{"compound": "amorphous gallium zinc oxide with an atomic Ga:Zn ratio of 5:1", "system": "O atom (bonded to 2 Ga and 1 Zn; 3.79 Å from the defect) at interstitial H (charge -1; as a hydroxyl; nearest metals Ga at 2.4 Å, Ga at 2.5 Å, Zn at 2.8 Å, Ga at 2.9 Å and Ga at 3.0 Å)", "method": "LAK on r²SCAN geometries", "remark": "such values missed their lab check; a learned potential made the glass; metals trap two of the electrons; includes a lasting rearrangement of the glass", "quadrupole coupling C_Q of ¹⁷O [MHz]": 5.49}
{"compound": "monoclinic ZrO2", "space_group": "P21/c", "system": "Cl on O's site next to La on Zr's site, charge +2, on the O site with 3 Zr at 2.05 to 2.16 Å", "method": "DFT-r2SCAN", "remark": "such values missed their lab check", "initial-state O 1s binding-energy shift from the perfect crystal (one atom 2.0 Å from the defect's centre) [eV]": 2.20, "initial-state O 1s binding-energy shift from the perfect crystal (one atom 2.5 Å from the defect's centre, the lower in value of 2 sorts there) [eV]": 0.16, "initial-state O 1s binding-energy shift from the perfect crystal (one atom 2.5 Å from the defect's centre, the higher in value of 2 sorts there) [eV]": 0.37, "initial-state O 1s binding-energy shift from the perfect crystal (one atom 2.7 Å from the defect's centre) [eV]": 0.12, "initial-state O 1s binding-energy shift from the perfect crystal (one atom 3.1 Å from the defect's centre, the lower in value of 2 sorts there) [eV]": 0.37, "initial-state O 1s binding-energy shift from the perfect crystal (one atom 3.1 Å from the defect's centre, the higher in value of 2 sorts there) [eV]": 1.25}
{"compound": "tetragonal (P42/nmc) HfO2 with Si on 3.12% of the cation sites and Ce on 3.12% of the cation sites", "system": "stress-free, one quasi-random Hf30SiCeO64 cell", "method": "r²SCAN+rVV10", "remark": "the tetragonal cell is distorted, and is tetragonal only on average", "mean Born effective charge of Si [e]": 3.83, "mean Born effective charge of Hf [e]": 5.22, "mean Born effective charge of Ce [e]": 5.29, "mean Born effective charge of O [e]": -2.59}
{"compound": "initially bare α-quartz SiO2(0001), closed by siloxane bridges, after replacing 0.7 O per nm² by S", "system": "reaction O(surface) + 1/2 S2(g) → S(surface) + 1/2 O2(g), cell area 1.44 nm²", "method": "HSE06//r²SCAN+rVV10", "remark": "not checked against measurements", "mean reaction energy (from zero up to this coverage) [eV]": 3.34}
{"compound": "amorphous gallium zinc oxide with an atomic Ga:Zn ratio of 1:2", "system": "Ga atom (bonded to 4 O; 3.78 Å from the defect) at an O vacancy holding one H (charge -1; as H on metal; the missing O was bonded to 3 Ga; nearest metals Ga at 1.5 Å, Ga at 1.9 Å, Ga at 2.0 Å, Zn at 2.5 Å and Zn at 3.4 Å)", "method": "DFT-r2SCAN", "remark": "not checked against measurements; a learned potential made the glass; it may ionize in a larger cell; metals trap two of the electrons, and in HSE06 such forms are almost never as stable as charge +1; without the cell's charged background, about 0.2 eV higher per unit of positive charge; with the core hole its sign may differ", "initial-state Ga 1s binding-energy shift (relative to its element's mean in the defect-free film) [eV]": 0.13, "initial-state Ga 1s binding-energy shift (relative to the same atom without the defect) [eV]": 0.08}
{"compound": "step CH2NC* → CH2* + CN* on the (001) surface of η2-CuAl (b < c < a) with Al/Cu termination", "method": "RPBE//rev-vdW-DF2", "remark": "not checked against measurements", "reaction energy (each species adsorbed separately) [eV]": -0.81}
{"compound": "complex of one sulfur vacancy and 2 fluorine atoms near the interface of amorphous HfO2 on single-layer MoS2", "system": "d = 1.5 Å from interface 1 into ML MoS2", "method": "r²SCAN+rVV10", "remark": "one site in one model; a metastable level in HSE06; the defect moves or rebonds away from this site; includes a wider rearrangement of the stack; involves a charge at which the stack's own anions bond to each other; the same calculation in HSE06 missed its lab check", "transition level above valence band of monolayer MoS2 (+2/+1) [eV]": 0.73}
{"compound": "gaseous SiH2(iBu)", "system": "name: dihydrido(isobutyl)silicon", "method": "binary-encounter-Bethe (BEB) theory on G0W0 levels//ωB97X-D3(BJ)", "remark": "not checked against measurements", "total electron-impact ionization cross section at 70 eV [Å²]": 16.3, "total electron-impact ionization cross section at 100 eV [Å²]": 15.5, "total electron-impact ionization cross section at 200 eV [Å²]": 11.9, "total electron-impact ionization cross section at 500 eV [Å²]": 6.79, "total electron-impact ionization cross section at 1000 eV [Å²]": 4.07}
{"compound": "BH adsorbate on Pt(111)", "method": "r²SCAN+rVV10//rev-vdW-DF2", "remark": "the same calculation in rev-vdW-DF2 missed its lab check", "formation energy (against BH3(g) and H2(g)) [eV]": -2.52}
{"compound": "zincblende Si0.5Ge0.5", "system": "substitutional B impurity at the Ge site neighboring F in an interstitial position (B_Ge–F_i), an ordered alloy, charge -1, spin 1/2, about Cs symmetry, nucleus: F with 1 Si at 1.65 Å, part of the defect, 2.24 Å from the atom with the most spin", "method": "r²SCAN on HSE06 geometries", "remark": "this charge is never the stable one; probably depends on the cell's size; in a test radical the isotropic part was over 25% off the all-electron value", "isotropic ¹⁹F hyperfine coupling a [MHz]": 393, "axial ¹⁹F hyperfine coupling b (A∥ = a + 2b) [MHz]": 20.3}
{"compound": "β-gallium sesquioxide", "space_group": "C2/m, no. 12", "system": "substitutional Be impurity at the Ga site (Be_Ga), on Ga bonded to 4 O at 1.84 Å on average, magnetization 2 μB per cell at charge +1 and 1 μB per cell at charge 0", "method": "HISS", "remark": "the same atoms are lower as another defect; such values missed their lab check", "relaxation energy (charge +1, from the geometry of charge 0) [eV]": 1.45, "Huang Rhys factor (charge +1, from the geometry of charge 0)": 36, "effective phonon energy (charge +1, along the +1/0 configuration coordinate) [meV]": 35, "relaxation energy (charge 0, from the geometry of charge +1) [eV]": 1.62, "Huang Rhys factor (charge 0, from the geometry of charge +1)": 37, "effective phonon energy (charge 0, along the +1/0 configuration coordinate) [meV]": 39}
{"compound": "Ga dangling bond backed by two As atoms and one O atom near the Al2O3 interface with the cation-terminated (001) face of In0.5Ga0.5As", "system": "0.5 Å into the In0.5Ga0.5As from interface 1, the upper cation-terminated (001) face of In0.5Ga0.5As against Al2O3, total charge 0, reaction: among the atoms of Ga-H + HCl, a step that breaks Cl-H and forms In-Cl, Al-O and H-H", "method": "RPBE", "remark": "one path at one site in one model; a more direct path may be much lower; the H2 is bound to the site; the start is hardly a minimum; no saddle lies above both ends; not checked against measurements", "forward barrier [eV]": 0.00}
{"compound": "amorphous gallium zinc oxide with an atomic Ga:Zn ratio of 1:5", "system": "O atom (neighbours Ga at 1.81 Å (which has 4 O), Zn at 1.93 Å (4 O), Zn at 1.96 Å (4 O)), defect-free, melt-quenched sample 4, broadened by 1 eV, energy scale aligned to the experimental peak of ZnO", "method": "LAK with a full core hole on r²SCAN geometries", "remark": "such values missed their lab check; a learned potential made the glass", "onset of the O K-edge absorption (where the cross-section reaches 0.25 Mb) [eV]": 532.17, "centroid of the O K-edge absorption (over 528 to 548 eV) [eV]": 538.69, "peak energy of the O K-edge absorption (1st of 3 peaks) [eV]": 534.3, "peak energy of the O K-edge absorption (2nd of 3 peaks) [eV]": 537.2, "peak energy of the O K-edge absorption (3rd of 3 peaks) [eV]": 544.8}
{"compound": "rhombohedral perovskite lanthanum aluminium oxide", "system": "substitutional Fe impurity at the Al site (Fe_Al), overall spin moment 5 μB when the defect charge is 0, 4 μB when it is -1", "method": "DD-r²SCAN", "remark": "such values missed their lab check", "vertical emission energy if radiative (electron capture at charge 0) [eV]": 0.90, "vertical photoionization energy (electron release from charge -1) [eV]": 3.00, "vertical emission energy if radiative (hole capture at charge -1) [eV]": 3.25, "vertical photoionization energy (hole release from charge 0) [eV]": 5.35}
{"compound": "germanium-I", "system": "substitutional Si atom neighboring H in an interstitial position (Si_Ge–H_i), at the measured lattice, charge 0, spin 1/2, about C3v symmetry, nucleus: H with 1 Si at 1.59 Å and 1 Ge at 1.74 Å, part of the defect, 1.74 Å from the atom with the most spin", "method": "r²SCAN on HSE06 geometries", "remark": "this charge is never the stable one; probably depends on the cell's size", "isotropic ¹H hyperfine coupling a [MHz]": -49.7, "axial ¹H hyperfine coupling b (A∥ = a + 2b) [MHz]": 12.4, "net spin on the atom (in its Voronoi cell) [electrons]": 0.078}
{"compound": "bare Rh(111)", "system": "ordered monolayer of the thiol C12H10S (R-SH → RS* + ½ H2, R = biphenyl-4-yl), 4.6 molecules per nm², 2 per cell", "method": "r²SCAN+rVV10 on rev-vdW-DF2 geometries", "remark": "this kind of calculation missed its lab check; such changes were mostly too negative", "change in work function on coating [eV]": -2.23}
{"compound": "Cl-for-O substitution in amorphous In-Zn oxide with 2 In to every 1 Zn", "system": "O site, originally CN = 4 with r(O–In) = 2.05, 2.10, 2.20, 2.34 Å", "method": "DFT-HSE06", "remark": "a learned potential made the glass; not checked against measurements; one site in one model", "Fermi level, counted upwards from the conduction band minimum, at which the ion takes two electrons and parts into a neutral O vacancy and a distant ion (charge +1) [eV]": 0.75}
{"compound": "cubic PtAl2 (platinum dialuminide)", "space_group": "Fm-3m, no. 225", "system": "added C atom, occupying a Pt site after displacing its Pt atom", "method": "RPBE + defect scattering theory", "remark": "not checked against measurements; less reliable, as a host atom has left its site; another form has nearly the same energy", "residual resistivity in the dilute limit [μΩ cm per at.%]": 17.5}
{"compound": "clean GaAs(110) surface", "system": "etch step (*AsH)(*F)GaF2 → the surface without it + GaF3(g) (GaF3 leaving; once the site has reacted with 3 HF), in-plane cell area of 1.35 nm²", "method": "r²SCAN+rVV10", "remark": "not checked against measurements; it's only for a move to another site", "reaction energy (to the adsorbed products, before desorption) [eV]": 0.04}
{"compound": "Al/Ru-terminated RuAl(110) with one Ru atom in the outermost plane replaced by Rh", "method": "r²SCAN+rVV10 on rescaled rev-vdW-DF2 geometries", "remark": "the same calculation in rev-vdW-DF2 missed its lab check on pure metals; the slab may have a lower magnetic state", "substitution energy (Rh taken from solid Rh, Ru returned to solid Ru) [eV]": -1.16, "segregation energy (from the like site 4.2 Å deep, negative if this site is favored) [eV]": -0.10}
{"compound": "4H-SiC", "space_group": "P63mc", "system": "Al on Si's site next to F on C's site, 4H polytype, charge +2, on the C site with 4 Si at 1.89 Å and the Si site with 4 C at 1.89 to 1.90 Å", "method": "DFT-r2SCAN", "remark": "such values missed their lab check", "initial-state Si 2p binding-energy shift from the perfect crystal (one atom 3.0 Å from the defect's centre) [eV]": 1.75, "initial-state C 1s binding-energy shift from the perfect crystal (one atom 3.1 Å from the defect's centre) [eV]": 0.93, "initial-state C 1s binding-energy shift from the perfect crystal (one atom 3.2 Å from the defect's centre) [eV]": 0.92, "initial-state C 1s binding-energy shift from the perfect crystal (one atom 3.3 Å from the defect's centre, the lower in value of 2 sorts there) [eV]": 1.11, "initial-state C 1s binding-energy shift from the perfect crystal (one atom 3.3 Å from the defect's centre, the higher in value of 2 sorts there) [eV]": 1.18, "initial-state C 1s binding-energy shift from the perfect crystal (one atom 3.4 Å from the defect's centre) [eV]": 1.08}
{"compound": "HfSiO4", "space_group": "I41/amd", "system": "Ti on Hf's site next to a vacancy of Si, charge -3, spin 1/2, about Cs symmetry", "method": "DFT-HSE06", "net spin on all the Hf atoms [electrons]": -0.01, "net spin on all the O atoms [electrons]": 1.00, "net spin on all the Si atoms [electrons]": 0.01, "net spin on all the Ti atoms [electrons]": 0.00}
{"compound": "shorted Hf0.5Zr0.5O2-based FeCAP (Pca21 phase, (111) orientation) with Rh(111) electrodes", "system": "6 cation planes thick, ordered alloy, fcc Rh strained to fit the film, abrupt single-domain model, polarization counted from cubic fluorite, with 1 O removed for each outermost cation at its top interface, polarized away from the top interface", "method": "LDA on r²SCAN+rVV10 geometries", "remark": "not checked against measurements; includes any change in the interface's reconstruction", "energy change from the stoichiometric interface (relative to O2 at 0 K, uncorrected) [eV per O removed]": 3.79}
{"compound": "aqueous conversion of [Bi(CH3N5)(OH)2(H2O)3]⁺ (octahedral, singlet, ligand bound by 1 ring N, protonated at ring N) to [Bi(CH3N5)(OH)2(H2O)2]⁺ (square pyramidal, singlet, ligand bound by 1 ring N, protonated at ring N)", "system": "balanced by liquid water; ligand, in any protonation state: 5-aminotetrazolate", "method": "ωB97M-V/SMD//B3LYP-D4 with 12 explicit outer waters and a learned potential's vibrations", "remark": "not checked against measurements; unsure by about 10 kJ/mol", "standard Gibbs energy change at 25 °C [kJ/mol]": 8.0}